Calculated properties

| Formula | Symmetry | Method | Density ρ [g/cm³] | Energy above the convex hull of competing phases [meV atom⁻¹] | Cohesive energy of the solid [eV/atom] | Fermi-level density of states [per eV per atom] | lab value |
|---|---|---|---|---|---|---|---|
| Ba5Zn5Tl | P-6m2 | r²SCAN | 5.77 | -3 | 2.05 | 0.69 | - |
| zinc-blende InSb | F-43m | GGA-PBE | 5.38 | -126 | 2.63 | 0.00 | density 5.78 g/cm³ (300 K), cohesive energy 523 kJ/mol (298 K, enthalpy of atomization at 25 C) |